Calculated properties

Formula & Symmetry & System & Functional & Result \\
\hline
Mg2SrAs2 & P-3m1 & - & the study of doping limits (r2SCAN, against HSE06's band edges) & n-type doping limit below the conduction-band bottom -0.38 eV; p-type doping limit above the valence-band top -0.24 eV; lower doping limit -0.38 eV \\
Nb6Mg3O11 & P-3m1 & - & r2SCAN, without spin-orbit coupling, over all directions & electron effective mass 1.40 electron masses \\
(01-11)-oriented Hf2C surface & P-3m1 & - & DFT-r2SCAN & work function 3.91 eV \\
Zr2TaTe6 & C2/m & (20-1) surface & vdW-DF-cx & work function 4.77 eV \\